Calculated properties

Task: estimate the PBEsol result for TiVMnFe (P4mm, tetragonal) (at p = 10 GPa).
Answer: change in cell volume -3.875 %

Q: What does PBEsol give for GaAl2As3 (I-4m2, tetragonal) (in the unit cell of GaAl2P3)?
A: The elastic tensor component C33 is 148.0 GPa and the elastic tensor component C44 is 53.92 GPa.

Task: estimate the HSE06@PBE result for Ta2O5 (Cmmm).
Answer: calculated band-gap energy 4.0 eV
In experiments on Ta2O5 (phase not stated), the band gap is 3.9 eV.

Task: estimate the PBEsol result for CrTiNbN3 (P-3m1, trigonal) (uniaxial strain ε = +1.2% along [0001]).
Answer: average strain perpendicular to the loading direction -0.387 %

Q: What does PBE+D3(BJ) give for InGaTe2 (P-3m1)?
A: The lowest zone-centre optic mode frequency (negative when imaginary) is 18.81 cm-1.

Q: What does optB88-vdW give for ReSSe (R3m) (remark: doubtful: it includes the strain energy of another functional's geometry)?
A: The enthalpy of formation is -0.2 eV/atom.

Task: estimate the PBEsol result for TaW2Ge3Si3 (Cm, monoclinic).
Answer: enthalpy of formation -0.3 eV/atom

Task: estimate the PBE result for Ga3B2P3Sb2 (R3m, rhombohedral) (at p = 2 GPa).
Answer: atomic volume 19 A^3/atom

Task: estimate the HSE06 result for ZrPtS2Se2 (P3m1, trigonal) (+0.75% shear deformation between [0001] and [1-100]).
Answer: calculated band-gap energy 0.5 eV

Task: estimate the rev-vdW-DF2 result for GeSn4C5 (R3m).
Answer: atomic volume 16 A^3/atom

Q: What does PBE give for PbGe7 (P3m1, trigonal) (uniaxial strain ε = +1% along [0001])?
A: The electronic DOS in a window of about ±0.2 eV centered on the Fermi energy is 0.150 states/eV per atom, the strain-induced change in total energy is 0.828 meV atom⁻¹ and the uniaxial stress (tension positive) is 1.057 GPa.

Task: estimate the HSE06@PBE result for SnGeSi2O8 (Pmmm, orthorhombic).
Answer: calculated band-gap energy 4.4 eV

Q: What does GFN1-xTB (tight binding) give for BiTe (Fm-3m, cubic) (+0.5% biaxial strain parallel to (110))?
A: The lowest zone-centre optic mode frequency (negative when imaginary) is 156.4 cm-1.

Task: estimate the PBEsol result for Mn2RuPt (P4/mmm, tetragonal) (at p = 2 GPa).
Answer: magnetic moment per atom 1.9 Bohr magnetons per atom

Task: estimate the r2SCAN+D3(BJ) result for GaAl6N7 (R3m) (+3% biaxial strain in the (0001) plane).
Answer: calculated band-gap energy 3.6 eV

Task: estimate the r2SCAN+D3(BJ) result for Zr5Al2C3 (R-3m, rhombohedral).
Answer: electronic DOS in a window of about ±0.2 eV centered on the Fermi energy 0.266 states/eV per atom